Crystal	Symmetry	Method	Result
CuRhTeO6	P-31c	r2SCAN	nearest neighbours (Te–O) 1.95 Å; nearest neighbours (Rh–O) 1.99 Å; nearest neighbours (Cu–O) 2.10 Å
orthorhombic CuNiAuO4	Imma	r²SCAN+U	mean Bader charge (Cu) 0.95 e; mean Bader charge (Ni) 1.34 e; mean Bader charge (Au) 1.53 e; mean Bader charge (O) -0.95 e